Simulation summary

Within r²SCAN, Sr2Cu2Ga in Immm is found to have a mean density of states in a window of roughly ±0.2 eV centred on E_F of 0.557 states/eV per atom, an isotropically averaged Drude plasma energy of 4.030 eV and an orientationally averaged ρλ figure of merit of 17.09 10⁻¹⁶ Ω m².
NiCo3Si4 in R3 was studied in r2SCAN+rVV10 (remark: doubtful: it includes the strain energy of another functional's geometry), where its ΔE_f equals -0.5 eV/atom.
Within GGA-PBEsol, HfTi2V6Mn3 in Immm (-3.6% biaxial strain parallel to (001)) is found to have a calculated E_gap of 0.0 eV.
Within r²SCAN, ZrPd2 in I4/mmm is found to have a lowest q = 0 optical phonon frequency ν_opt (minus sign if imaginary) of 127.5 cm^-1.